Calculated properties

A neutral arsenic vacancy (6-fold site) in Sc2ZrAs2Se2 (Pmmm) (periodic cell with 28 atoms) was studied in DFT-LDA, where its N(E) within ~0.4 eV of EF equals 0.463 states/eV per atom.
Within DFT (PBEsol), Ga substituting for Si (site 1 of 4) in Ge2Si2C (R3m) (8.33% Ga) is found to have a N(E) within ~0.4 eV of EF of 0.179 states/eV per atom.